Calculated properties

crystal & space group & theory & states at the Fermi level [per eV per atom] \\
\hline
ordered Zr$_{0.5}$Ti$_{1.5}$Pd & P4mm & r2SCAN & 0.73 \\
Ca$_{2}$Ni$_{15}$Zn$_{2}$ & R-3m & r2SCAN & 0.99 \\
Rh$_{2}$CuAl$_{4}$ & P4/mmm & r2SCAN & 0.40 \\
CoPd12Cu3 & P4/mmm & r2SCAN & 0.99 \\
Pd$_{3}$CuAl$_{4}$ & R3 & r2SCAN & 0.19 \\
Sc$_{2}$Fe$_{5}$SiB$_{2}$ & Pbam & r2SCAN & 0.40 \\
ScMgNi & I4mm & r2SCAN & 0.56 \\
AgAu$_{3}$ZnGa & P2$_{1}$/m & r2SCAN & 0.26 \\
RbFeOsP$_{2}$ & I-4m2 & r2SCAN & 0.51 \\
ScMgB4 & Immm & r2SCAN & 0.17 \\
TlAg$_{2}$MnBr$_{6}$ & R3 & r2SCAN+U+rVV10 & 0.49 \\
Ca$_{2}$AgAu$_{2}$ & Immm & r2SCAN & 0.41 \\
NiRh2Pd2 & P-3m1 & r2SCAN & 1.10 \\
Y4Ni3Ge8 & Pmm2 & r2SCAN & 0.37 \\
YMg3Pt12 & P4/mmm & r2SCAN & 0.90 \\
Ta3Al & Cmcm & r2SCAN & 0.40 \\
Sc$_{4}$Co$_{3}$Pt & Pmmm & r2SCAN & 0.34 \\
Sc$_{4}$Ru$_{2}$PtIn & R-3m & r2SCAN & 0.31 \\
ScCoGa & C2/m & r2SCAN & 0.46 \\
Ce$_{4}$Sb$_{3}$ & I-43d & r2SCAN+rVV10 & 0.45 \\
Sc2Zn15Al2 & R-3m & r2SCAN & 0.19 \\
La2Ir3CuSn4 & P-4m2 & r2SCAN & 0.58 \\
Zn$_{4}$Al$_{3}$ & C2/m & r2SCAN & 0.30 \\
LaPd2Au3 & Imm2 & r2SCAN & 0.17 \\